Computed values

| formula | symmetry | system | theory | remark | formation energy E_f [eV] |
|---|---|---|---|---|---|
| tetragonal CuO (cupric oxide) | P42/mmc, #131 | neutral copper vacancy, 32-site supercell, μ_Cu at the Cu-rich limit | PET-OMAD-S (machine-learned potential) | - | 1.40 |
| triclinic ordered Ga0.5Al0.5As | P1, #1 | neutral aluminum vacancy (site 3 of 3), 24 atoms per supercell, pure elements as reference | SevenNet-l3i5 (machine-learned potential) | - | 2.58 |
| zinc-blende AlP | F-43m | neutral P vacancy, 54-atom cell, Al-rich | GGA-PBE | - | 3.01 |
| trigonal TaMoSSe3 | P3m1, #156 | neutral tantalum vacancy, 24 atoms per supercell, pure elements as reference | r²SCAN+rVV10 | doubtful: it includes the strain energy of another functional's geometry | 3.84 |